Crystal, Symmetry, Method, Energy of mixing from Ga6PAs2Sb3 and Al6PAs2Sb3 in the Cm structure [meV/atom]
Al3Ga3PAs2Sb3, Cm, HSE06, 17.84